harmonic transition-state theory on RPBE//rev-vdW-DF2 predicts that MoCl<sub>5</sub>* + B* → MoCl<sub>4</sub>* + BCl* over Mo(321) at an B precoverage of 16.2 per nm² (in-plane cell area 1.11 nm²) (remark: it may split as it lands; the search may have missed a lower arrangement of the layer; may be too fast, as any rise to the separated fragments isn't counted) has a base-10 logarithm of the per-site forward rate constant in s⁻¹ at 200 °C and unit coverages of 7.3, a base-10 logarithm of the per-site forward rate constant in s⁻¹ at 300 °C and unit coverages of 8.4 and a base-10 logarithm of the per-site forward rate constant in s⁻¹ at 400 °C and unit coverages of 9.1.
DFT-HSE06 gives the Ga<sub>Al</sub>–Ca<sub>Al</sub> complex in wurtzite AlN (charge +1, spin 1, about C1 symmetry, nucleus: Al with 4 N at 1.85 to 1.93 Å, 1.93 Å from the atom with the most spin) a quadrupole coupling constant C<sub>Q</sub>(²⁷Al) of 9.18 MHz, an asymmetry of the EFG tensor of 0.43, a Voronoi spin population of the atom of -0.002 electrons, a N<sub>s</sub>↑ − N<sub>s</sub>↓ in the atom's PAW sphere of -0.003 electrons, an integrated p spin density inside the atomic PAW sphere of -0.005 electrons and a d-projected spin magnetization within the atom's PAW sphere of 0.003 electrons.